Simulation summary

Within PBEsol+SOC, ScZrCo4 (F-43m) is found to have a density of states within about 0.2 eV of the Fermi level of 1.093 states/eV per atom.
Within HSE06 hybrid DFT, TiN (R3m) is found to have a density of states within about 0.2 eV of the Fermi level of 0.089 states/eV per atom.
Ag2Pd3Zn (P4/mmm) was studied in MS-B86bl, where its density of states within about 0.2 eV of the Fermi level equals 0.337 states/eV per atom.
CaLa2PtN (P4/mmm) was studied in WC, where its density of states within about 0.2 eV of the Fermi level equals 0.882 states/eV per atom.
TiV3C2 (P3m1) was studied in DFT-LDA, where its density of states within about 0.2 eV of the Fermi level equals 0.819 states/eV per atom.
VPd2Ag (P4/mmm) was studied in HISS, where its density of states within about 0.2 eV of the Fermi level equals 0.515 states/eV per atom and its mean Fermi velocity equals 6.316 10⁵ m/s.
Within r2SCAN+rVV10, Ge2N2O (I4/mmm) is found to have a density of states within about 0.2 eV of the Fermi level of 0.094 states/eV per atom.
Within BLYP, AuIn2 (C2/c) is found to have a density of states within about 0.2 eV of the Fermi level of 0.372 states/eV per atom.
rock-salt CdSe (biaxial ε∥ = -2.4%, (110) plane) was studied in DFT (PBEsol), where its density of states within about 0.2 eV of the Fermi level equals 0.279 states/eV per atom, its mean Fermi velocity equals 4.333 10⁵ m/s, its energy relative to the unstrained cell equals 9.618 meV/atom and its mean in-plane stress, positive in tension equals -3.014 GPa.
HfNbPd4 (Pmmm) (in the TaNbPd4 lattice) was studied in r2SCAN+SOC, where its density of states within about 0.2 eV of the Fermi level equals 0.596 states/eV per atom.
Ti3In (I4/mmm) was studied in DFT-LDA, where its density of states within about 0.2 eV of the Fermi level equals 1.001 states/eV per atom and its mean Fermi velocity equals 2.342 10⁵ m/s.
Mg2Pd3Sb (P-3m1) was studied in r2SCAN-L, where its density of states within about 0.2 eV of the Fermi level equals 0.375 states/eV per atom.
Within WC, TaNb5In2 (I4/mmm) is found to have a density of states within about 0.2 eV of the Fermi level of 0.595 states/eV per atom.
Within r2SCAN meta-GGA, MgSnSi2Sb4 (I-4) (remark: doubtful: it relaxed to a cell whose proportions differ from the given one's by over 8%) is found to have a density of states within about 0.2 eV of the Fermi level of 0.288 states/eV per atom.
Within TPSS, MnPd7 (Fm-3m) (remark: not the ground state) is found to have a density of states within about 0.2 eV of the Fermi level of 1.235 states/eV per atom and a largest spin moment on one atom of 4.080 μB.
Sr2AgCd (Amm2) was studied in r2SCAN meta-GGA, where its density of states within about 0.2 eV of the Fermi level equals 0.683 states/eV per atom and its mean Fermi velocity equals 4.510 10⁵ m/s.